First-principles data

We ran ωB97X-D3(BJ) on the reactant complex of the gas-phase ligand exchange HfCl4 + Zn(C2H5)2 → Hf(C2H5)Cl3 + Zn(C2H5)Cl (singlet) and found that its entropy at 298 K and 1 bar relative to the separated reactants is -171.2 J/(mol K), its Cl-Zn distance (additional bond between the two reactants) is 2.78 Å, its Cl-Zn Mayer bond order (additional bond between the two reactants) is 0.15 and its total Hirshfeld charge on the first reactant's atoms is -0.12 e. When the encounter complex in the gas-phase addition reaction of MoO2Br2 with NH3 yielding MoO(NH2)(OH)Br2 (singlet spin state) is calculated with ωB97X-D3(BJ), the entropy at 298 K and 1 bar relative to the separated reactants is -144.2 J/(mol K) and the total Hirshfeld charge on the first reactant's atoms is -0.27 e. We ran ωB97X-D3(BJ) on the product complex of the gas-phase protolysis Ir(C2H4)2Cp + CH3OH → Ir(C2H4)2(CH3O) + CpH (singlet spin state) and found that its entropy at 298 K and 1 bar relative to the separated reactants is -179.5 J/(mol K) and its total Hirshfeld charge on the first reactant's atoms is 0.17 e. We ran ωB97X-D3(BJ) on the product complex of the gas-phase ligand exchange AlF3 + Zn(C2H5)2 → Al(C2H5)F2 + Zn(C2H5)F (singlet) and found that its entropy at 298 K and 1 bar relative to the separated reactants is -159.1 J/(mol K), its F-Zn distance (additional bond between the two reactants) is 2.00 Å, its F-Zn Mayer bond order (additional bond between the two reactants) is 0.34 and its total Hirshfeld charge on the first reactant's atoms is -0.26 e. When the MoOF4···SiF2 reactant complex on the gas-phase insertion pathway to MoO(SiF3)F3 (singlet spin state) is calculated with ωB97X-D3(BJ), the entropy at 298 K and 1 bar relative to the separated reactants is -150.5 J/(mol K), the Mo-F distance (additional bond between the two reactants) is 2.35 Å, the Mo-F Mayer bond order (additional bond between the two reactants) is 0.23 and the total Hirshfeld charge on the first reactant's atoms is 0.06 e. When the pre-reaction complex for the gas-phase abstraction reaction Al(CH3)3 + H → Al(CH2)(CH3)2 + H2 (doublet state) is calculated with ωB97X-D3(BJ), the entropy at 298 K and 1 bar relative to the separated reactants is -77.3 J/(mol K), the Al-H distance (additional bond between the two reactants) is 1.60 Å, the Al-H Mayer bond order (additional bond between the two reactants) is 0.94, the total Hirshfeld charge on the first reactant's atoms is 0.18 e and the net spin population on the first reactant's atoms is 0.98. When the reactant complex (RC) for the abstraction ZnCl2(g) + SiH3(g) → ZnCl(g) + SiH3Cl(g) (doublet state) is calculated with ωB97X-D3(BJ), the entropy at 298 K and 1 bar relative to the separated reactants is -101.6 J/(mol K), the Zn-Si distance (additional bond between the two reactants) is 2.67 Å, the Zn-Si Mayer bond order (additional bond between the two reactants) is 0.39, the total Hirshfeld charge on the first reactant's atoms is -0.12 e and the net spin population on the first reactant's atoms is 0.35. We ran ωB97X-D3(BJ) on the reactant complex of the gas-phase oxidative addition Mo(CH2CHCH2)Cp(CO) + SiH2Cl2 → MoH(CH2CHCH2)(SiHCl2)Cp(CO) (singlet) and found that its entropy at 298 K and 1 bar relative to the separated reactants is -176.8 J/(mol K), its Mo-Cl distance (additional bond between the two reactants) is 2.59 Å, its Mo-Cl Mayer bond order (additional bond between the two reactants) is 0.38 and its total Hirshfeld charge on the first reactant's atoms is -0.10 e.